* W [Pm-3n], Br in an interstitial position, most stable position, Br coordination: 5 W: DFT (r2SCAN) partial charge on bromine from Bader analysis -0.87 e, Bader atomic volume of bromine 14.5 Å³
* bare monoclinic ZrO2(-111), Br atom (in Br3Si; bonded to Si; one of 2 alike) of reacted SiBr4 (split into Br3Si (on O and Zr) and Br (on Zr)), coverage 0.75 per nm²: r²SCAN on r²SCAN+rVV10 geometries (remark: other products may be lower) ground-state QTAIM charge of Br -0.65 e, QTAIM charge of Br in the presence of the core hole, including the hole's charge 0.08 e, ΔN_Bader of the adsorbate (core-hole state minus ground state, overestimates charge transfer) 0.15, CLS_max − CLS_min for Br 3d5/2 over like atoms (initial state) 0.19 eV
* WN [Pm-3m], one Br atom captured by the N monovacancy, Br with 4 W and 8 N neighbors: DFT (r2SCAN) partial charge on bromine from Bader analysis -0.66 e, Bader atomic volume of bromine 17.0 Å³